Computed values

| Formula | Case | Theory | Remark | Quadrupole coupling C_Q of ¹⁷O [MHz] | Field-gradient asymmetry η |
|---|---|---|---|---|---|
| amorphous phase of InGaZnO$_{4}$ (270 K/ps quench) | O atom (bonded to 2 In and 1 Ga at 1.83 to 2.30 Å), non-defective cell, melt-quench realization 4 | r2SCAN | such values missed their lab check; a learned potential made the glass | 5.37 | 0.61 |